First-principles data

crystal	space group	experiment	functional	remark	result
Cs4Fe2S5	P-1	-	r2SCAN+rVV10 and HSE06	-	high-frequency dielectric constant 4.05; ionic dielectric constant 4.17; index of refraction 2.01; birefringence δ 0.281; reflectance R (hν < Eg) 0.113; electronic part of the polarisability (αel) 41.4 Å³ per formula unit
RhZnBa2O6	Fm-3m	-	HSE06 hybrid DFT	-	high-frequency dielectric constant 7.00; index of refraction 2.65; birefringence δ 0.000; reflectance R (hν < Eg) 0.204; electronic part of the polarisability (αel) 20.9 Å³ per formula unit
NiFe2P2O8	P2_1/c	-	r2SCAN+U and HSE06	-	high-frequency dielectric constant 3.06; ionic dielectric constant 3.88; index of refraction 1.75; birefringence δ 0.081; reflectance R (hν < Eg) 0.074; electronic part of the polarisability (αel) 14.4 Å³ per formula unit
β-GaN	-	electronic permittivity 5.35 (zinc blende, single crystal, 300 K), refractive index 2.3 (zincblende, at 1550 nm)	HSE06 hybrid DFT	-	high-frequency dielectric constant 5.18; index of refraction 2.28; birefringence δ 0.000; reflectance R (hν < Eg) 0.152; electronic part of the polarisability (αel) 3.16 Å³ per formula unit
Mg5Si2O8F2	P2_1/c	refractive index 1.634 (chondrodite, at 589 nm, greatest principal value), size of the birefringence 0.03 (chondrodite)	r2SCAN meta-GGA	-	high-frequency dielectric constant 2.56; ionic dielectric constant 4.00; index of refraction 1.60; birefringence δ 0.030; reflectance R (hν < Eg) 0.053; electronic part of the polarisability (αel) 14.5 Å³ per formula unit
NbSnF7	P2_1/m	-	r2SCAN and r2SCAN+rVV10	has imaginary modes	high-frequency dielectric constant 3.17; index of refraction 1.78; birefringence δ 0.037; reflectance R (hν < Eg) 0.079; electronic part of the polarisability (αel) 11.9 Å³ per formula unit; ωLO,max 712 cm-1
SrBaTeSe	R3m	-	HSE06 hybrid DFT	-	high-frequency dielectric constant 5.04; index of refraction 2.25; birefringence δ 0.000; reflectance R (hν < Eg) 0.147; electronic part of the polarisability (αel) 20.0 Å³ per formula unit
RhMgBa3O6	R-3c	-	PBEsol+U	-	high-frequency dielectric constant 6.00; ionic dielectric constant 10.2; index of refraction 2.45; birefringence δ 0.292; reflectance R (hν < Eg) 0.176; electronic part of the polarisability (αel) 24.4 Å³ per formula unit
SnCsSe3	P-1	-	r2SCAN and r2SCAN+rVV10	-	high-frequency dielectric constant 5.80; ionic dielectric constant 4.33; index of refraction 2.41; birefringence δ 0.579; reflectance R (hν < Eg) 0.171; electronic part of the polarisability (αel) 24.8 Å³ per formula unit
AlInMgTe4	I-4	-	HSE06 hybrid DFT	-	high-frequency dielectric constant 6.90; index of refraction 2.63; birefringence δ 0.020; reflectance R (hν < Eg) 0.201; electronic part of the polarisability (αel) 37.1 Å³ per formula unit
ZnB2F8	C2/m	-	r2SCAN and r2SCAN+rVV10	-	high-frequency dielectric constant 1.92; ionic dielectric constant 4.11; index of refraction 1.39; birefringence δ 0.068; reflectance R (hν < Eg) 0.026; electronic part of the polarisability (αel) 6.96 Å³ per formula unit
SnCdAg2SeS3	Cm	-	r2SCAN and r2SCAN+rVV10	-	high-frequency dielectric constant 7.41; ionic dielectric constant 2.99; index of refraction 2.72; birefringence δ 0.071; reflectance R (hν < Eg) 0.214; electronic part of the polarisability (αel) 32.4 Å³ per formula unit
AlFeAg2O4	P-3m1	-	r2SCAN+U and PBEsol+U	-	high-frequency dielectric constant 7.51; ionic dielectric constant 5.94; index of refraction 2.74; birefringence δ 0.212; reflectance R (hν < Eg) 0.217; electronic part of the polarisability (αel) 15.3 Å³ per formula unit
Au5Cs7O2	Immm	-	HSE06 hybrid DFT	-	high-frequency dielectric constant 4.15; index of refraction 2.04; birefringence δ 0.053; reflectance R (hν < Eg) 0.117; electronic part of the polarisability (αel) 61.4 Å³ per formula unit
CaLa2RhO6	P21/c	-	HSE06 hybrid DFT	-	high-frequency dielectric constant 4.91; index of refraction 2.21; birefringence δ 0.032; reflectance R (hν < Eg) 0.143; electronic part of the polarisability (αel) 18.4 Å³ per formula unit
As2TeSe2	R-3m	-	HSE06 hybrid DFT	-	high-frequency dielectric constant 34.2; index of refraction 5.85; birefringence δ 2.084; reflectance R (hν < Eg) 0.501; electronic part of the polarisability (αel) 27.0 Å³ per formula unit
Zn4B6O12Se	I-43m	-	HSE06 hybrid DFT	-	high-frequency dielectric constant 3.23; index of refraction 1.80; birefringence δ 0.000; reflectance R (hν < Eg) 0.081; electronic part of the polarisability (αel) 23.0 Å³ per formula unit
In2MnZnF6	Fm-3m	-	r2SCAN+U and HSE06	has imaginary modes	high-frequency dielectric constant 3.46; index of refraction 1.86; birefringence δ 0.000; reflectance R (hν < Eg) 0.091; electronic part of the polarisability (αel) 15.7 Å³ per formula unit; ωLO,max 426 cm-1
AuLaS2	Pnnm	-	r2SCAN and r2SCAN+rVV10	-	high-frequency dielectric constant 6.91; ionic dielectric constant 19.3; index of refraction 2.63; birefringence δ 0.242; reflectance R (hν < Eg) 0.201; electronic part of the polarisability (αel) 16.0 Å³ per formula unit
ScMgYSe4	Imma	-	r2SCAN and r2SCAN+rVV10	-	high-frequency dielectric constant 6.12; ionic dielectric constant 7.35; index of refraction 2.47; birefringence δ 0.062; reflectance R (hν < Eg) 0.180; electronic part of the polarisability (αel) 27.6 Å³ per formula unit
Ga2CaSb2O7	R32	-	r2SCAN meta-GGA	-	high-frequency dielectric constant 3.59; ionic dielectric constant 10.9; index of refraction 1.89; birefringence δ 0.159; reflectance R (hν < Eg) 0.095; electronic part of the polarisability (αel) 21.0 Å³ per formula unit
SrNH	Pnma	-	r2SCAN meta-GGA	-	high-frequency dielectric constant 4.27; ionic dielectric constant 28.7; index of refraction 2.07; birefringence δ 0.101; reflectance R (hν < Eg) 0.121; electronic part of the polarisability (αel) 5.18 Å³ per formula unit
InP	P4_2/mnm	InP (F-43m): electronic permittivity 9.61 (300 K); InP (zincblende, F-43m): refractive index 3.45 (298 K)	r2SCAN and r2SCAN+rVV10	-	high-frequency dielectric constant 8.88; ionic dielectric constant 2.60; index of refraction 2.98; birefringence δ 0.029; reflectance R (hν < Eg) 0.248; electronic part of the polarisability (αel) 9.28 Å³ per formula unit
Ge3SeS2	P2_1/m	-	r2SCAN and r2SCAN+rVV10	-	high-frequency dielectric constant 12.7; ionic dielectric constant 12.2; index of refraction 3.56; birefringence δ 0.480; reflectance R (hν < Eg) 0.315; electronic part of the polarisability (αel) 24.7 Å³ per formula unit